Q: What does HISS give for CsH2I [Pmmn] (+2.4% biaxial strain in the (001) plane)?
A: The computed band gap is 5.80 eV.

Task: estimate the WC result for ScHf$_4$Ti [Amm2] ((100) in-plane biaxial strain of -2.4%).
Answer: computed band gap 0.00 eV